Simulation summary

At the transition-state theory on rev-vdW-DF2//r2SCAN+rVV10 (no better than guessing on published processes) level, the initial uptake of MoCl5 after the inhibitor (dimethylamino)trimethylsilane (100 Pa; a full layer wherever it stays) on Ru(0001), with a full layer of H in fcc hollows versus amorphous SiO2 with 4.1 OH per nm² (precursor at 10 Pa) (remark: this method missed its lab check on sticking probabilities; first steps on ideal surfaces, not a film's selectivity; one patch of a glass that a learned potential made; the limits are for a further step that takes 1 s or no time; the slab has a lower form; this approach missed its lab check on selectivity) shows a lower limit of log10 of the uptake rate on H-covered Ru over that on SiO2 (250 °C) of 5.9 and a upper limit of log10 of the uptake rate on H-covered Ru over that on SiO2 (250 °C) of 13.3.